Calculated properties

Compound  Case  Theory  Remark  F 1s BE (vs. E$_{vac}$ of the adsorbate-free surface, one-point calibration to experiment) [eV]
fluorinated monoclinic HfO2(-111), with 18.3 F per nm²  surface F atom (bonded to 2 Hf; 0.4 Å below the adsorbate-free surface's top heavy atom; one of 2 alike) beside adsorbed atomic O, coverage 0.76 per nm²  r2SCAN ΔSCF on r2SCAN+rVV10 geometries  its lab check passed, but had no case like this; the surface is metastable, as it has a lower form; a bond of the surface opens  692.10